BuSH adsorbed on α-quartz SiO2(0001) with 9.7 geminal silanols per nm², undissociated, 0.70 molecules/nm²; r²SCAN+rVV10 (remark: this method missed its lab check); electronic adsorption energy ΔE_ads, exothermic negative: -0.51 eV
NH3 adsorbed on Mo(110) precovered with 10.7 F per nm², 1.12 nm² cell; RPBE//rev-vdW-DF2 (remark: the same calculation in rev-vdW-DF2 missed its lab check on clean surfaces; the layer has a lower arrangement that the search missed); adsorbate binding energy (negative = attractive): -0.74 eV; change in adsorbate binding energy from the clean surface (positive = weakened, negative = strengthened): -0.07 eV
SiBr3Cl adsorbed on Mo/Si-terminated tetragonal MoSi2(110); r²SCAN+rVV10//rev-vdW-DF2 (remark: the same calculation in rev-vdW-DF2 missed its lab check); adsorbate binding energy (negative = attractive): -2.31 eV; E_form using HCl, SiH4, HBr and H2 gases as references: -5.48 eV
NMe3 adsorbed on bare α-Al2O3(0001), undissociated, 0.73 molecules/nm²; HSE06-D3//r²SCAN+rVV10; electronic adsorption energy ΔE_ads, exothermic negative: -2.36 eV
TiI4 on unpassivated, bare Ru(0001), undissociated, 0.99 molecules/nm²; vdW-DF2 (remark: the same calculation in r2SCAN+rVV10 missed its lab check; partly dissociated, with a bond stretched by over 18%; at best metastable, as a reacted form is lower in r2SCAN+rVV10); electronic adsorption energy ΔE_ads, exothermic negative: -3.20 eV
Si(OEt)4 adsorbed on bare anatase TiO2(101), coverage 0.52 per nm², intact; ωB97M-V//r²SCAN+rVV10 (remark: not checked against measurements; at best metastable, as a reacted form is lower in r2SCAN+rVV10); electronic adsorption energy ΔE_ads, exothermic negative: -1.87 eV
TiCl4 on fluorinated m-HfO2(001) (7.6 bridging F/nm²), undissociated, 0.95 molecules/nm²; ωB97M-V//r²SCAN+rVV10 (remark: not checked against measurements; one of several forms of this termination; the surface is metastable, as it has a lower form); electronic adsorption energy ΔE_ads, exothermic negative: -2.20 eV
adsorbed F atom on Si-precovered Ir(211), Si precoverage 16.4 × 10¹⁴ cm⁻², slab area 1.09 × 10⁻¹⁴ cm² per cell; optB88-vdW//rev-vdW-DF2 (remark: the same calculation in rev-vdW-DF2 missed its lab check on clean surfaces; the surface itself rearranges; the layer is metastable); adsorbate binding energy (negative = attractive): -5.61 eV; change in adsorbate binding energy from the clean surface (positive = weakened, negative = strengthened): -1.39 eV